Calculated properties

tetragonal MgSnO2 (magnesium tin oxide) (space group P-4m2) by DFT-PBE (remark: doubtful) -> electronic density of states near the Fermi level (within about 0.2 eV) 0.064 states/eV per atom